Computed values

Task: estimate the HSE06 on r²SCAN geometries result for a Zn atom (bonded to 4 O; 2.51 Å from the defect) at interstitial H (charge -1; as a hydroxyl; nearest metals Zn at 2.5 Å, Ga at 2.6 Å, In at 2.7 Å, Zn at 2.8 Å and Ga at 3.0 Å) in InGaZnO4 (amorphous, low density, 5.53 g/cm³) (remark: such values missed their lab check; a learned potential made the glass; the structure isn't a minimum in HSE06; metals trap two of the electrons, and in HSE06 such forms are almost never as stable as charge +1; includes a lasting rearrangement of the glass).
Answer: C_Q (e²qQ/h) of ⁶⁷Zn -14.2 MHz

Q: What does r²SCAN give for the Hf(Si)–F(O) pair in alpha-quartz SiO2 in P3_221, trigonal (charge +1, atom: F with 1 Si at 1.59 Å, part of the defect)?
A: The QTAIM atomic charge of F in the ground state is -0.84 e.